[PET-OMAD-S (machine-learned potential)] orthorhombic In4BSb5 (Imm2, No. 44), under biaxial strain of +1% in the (001) plane, other dimensions fixed: lowest optical-branch frequency at the BZ center (negative for an imaginary mode) = 34.04 1/cm
[PET-OMAD-S (machine-learned potential)] tetragonal TaNb2Mo2Rh (I4mm, No. 107), at p = 16 GPa: lowest optical-branch frequency at the BZ center (negative for an imaginary mode) = 81.90 1/cm
[r²SCAN+D3(BJ)-ATM] tetragonal Sr3AlO4F (I4/mcm, No. 140): lowest optical-branch frequency at the BZ center (negative for an imaginary mode) = 79.31 1/cm, average high-frequency dielectric constant = 3.199, directionally averaged long-wavelength refractive index = 1.789, refractive index difference n_e − n_o = -0.007
[PBEsol] GeHfO4 (Cmmm): lowest optical-branch frequency at the BZ center (negative for an imaginary mode) = 127.8 1/cm, average high-frequency dielectric constant = 4.686, directionally averaged long-wavelength refractive index = 2.165
[PBEsol] tetragonal ZrCrN (P4/nmm, No. 129): lowest optical-branch frequency at the BZ center (negative for an imaginary mode) = 128.4 1/cm
[r2SCAN] cubic FeIr7 (Fm-3m, No. 225), at p = 20 GPa (remark: not the ground state): lowest optical-branch frequency at the BZ center (negative for an imaginary mode) = 97.54 1/cm
[GFN1-xTB (tight binding)] rhombohedral InAl4P5 (R3m, No. 160), at p = 4.5 GPa: lowest optical-branch frequency at the BZ center (negative for an imaginary mode) = 36.71 1/cm
[PET-MAD-S 1.6 (machine-learned potential)] rhombohedral HgInPTe (R3m, No. 160): lowest optical-branch frequency at the BZ center (negative for an imaginary mode) = 31.62 1/cm
[r2SCAN] rhombohedral Ga5As4Sb (R3m, No. 160): lowest optical-branch frequency at the BZ center (negative for an imaginary mode) = 40.61 1/cm
[MACE-MPA-0 (machine-learned potential)] tetragonal LaRh2Pd4 (I4/mmm, No. 139): lowest optical-branch frequency at the BZ center (negative for an imaginary mode) = 68.70 1/cm
[PBEsol] monoclinic WMoSiGe3 (Cm, No. 8), +1% [100] uniaxial strain, lateral dimensions fixed: lowest optical-branch frequency at the BZ center (negative for an imaginary mode) = 122.7 1/cm
[HSE06+D3] Hf2ZrSSe5 (Cm), -2% biaxial strain in the (001) plane: lowest optical-branch frequency at the BZ center (negative for an imaginary mode) = 58.55 1/cm